Computed values

1. clean IrO$_{2}$(110) surface, etch step *OH + *OH → *O + H2O(g) (H2O forming from OH and a neighbouring OH; once the site has reacted with 2 HCl), cell area 1.20 nm²: r2SCAN+rVV10 transition-state Bader charge of the reacting H atom 0.62 e
2. hydroxylated bixbyite In2O3(111), with 3.4 bridging OH per nm², reaction O-H* + Sn(tBu)(NMe2)3 → O-Sn(tBu)(NMe2)2* + HNMe2 (first ligand exchange), 1.78 nm² cell: r2SCAN+rVV10 transition-state Bader charge of the reacting H atom 0.58 e, transition-state Bader charge of the reacting Sn atom 2.02 e, transition-state Bader charge of the reacting N atom -1.18 e
3. amorphous SiO$_{2}$ with 4.1×10¹⁴ OH/cm², reaction O-H* + O-Cu(dmap)* → (O)2Cu* + Hdmap (later ligand exchange; following O-H* + Cu(dmap)2 → O-Cu(dmap)* + Hdmap; the grafted Cu is bonded to one O of the surface; dmap = 1-dimethylamino-2-propoxo), surface supercell of 1.45 nm²: r2SCAN+rVV10 (remark: one patch of a glass that a learned potential made) transition-state Bader charge of the reacting H atom 0.66 e, transition-state Bader charge of the reacting Cu atom 1.14 e, transition-state Bader charge of the reacting N atom -1.04 e
4. hydroxylated m-HfO$_{2}$($\bar{1}$11) (2.3 terminal OH, 2.3 bridging OH and 2.3 H$_{2}$O per nm²), reaction O-H* + ZnEt2 → O-ZnEt* + C2H6 (first ligand exchange), surface supercell of 1.31 nm²: r2SCAN+rVV10 (remark: other bonds change too) transition-state Bader charge of the reacting H atom 0.47 e, transition-state Bader charge of the reacting Zn atom 1.08 e, transition-state Bader charge of the reacting C atom -0.40 e
5. clean Pt(111), reaction C5H5* + H* → CpH (ligand's removal by adsorbed hydrogen; following CpH → C5H5* + H*), surface supercell of 1.07 nm²: r2SCAN+rVV10 (remark: its electronic state is in doubt) transition-state Bader charge of the reacting H atom 0.04 e